Simulation summary

Calculations on Li4Y3NpSe8 (R-3m, no. 166) with HSE yield a calculated band gap of 1.8 eV. Calculations on Sc4Hf3Zr (C2/m, no. 12) with r²SCAN yield a calculated band gap of 0.0 eV. With r²SCAN, we obtain for RuTa3S6 (P6322, no. 182) a calculated band gap of 0.0 eV. With HSE, we obtain for NaCeSnCl6 (P-31c, no. 163) a calculated band gap of 4.2 eV. With r²SCAN+rVV10, we obtain for K2TcI4Br2 (C2/m, no. 12) a calculated band gap of 1.2 eV. Calculations on CaMgSiO4 (Pnma) with HSE yield a calculated band gap of 6.7 eV. Calculations on Ti2ZnAl3 (Cmmm, no. 65) with r²SCAN yield a calculated band gap of 0.0 eV. With HSE, we obtain for Pd5InAs (P4/mmm) a calculated band gap of 0.0 eV.